DFT results

The neutral N vacancy (V_N) (site 1 of 4) in Hf₂TiN₃ in P3̄m1 (48-atom simulation cell, with respect to the elemental phases) was studied in GGA-PBE, where its formation energy E_f equals 2.56 eV.